Simulation summary

According to r²SCAN+rVV10, SnAl3Ir4K [#129] has a calculated band gap of 0.00 eV.

At the r²SCAN+rVV10 level, SnTl2Te5 [#140] shows a calculated band gap of 0.00 eV. Measurements on SnTl2Te5 (phase not stated) find a band gap of 0.25 eV (Seebeck curve shape).